Calculated properties

1. Mn4YBaP4 (space group P4/mmm, #123), pressure: 6 GPa: rMS-RPBEl (remark: doubtful) volume per atom 15.8 Å³/atom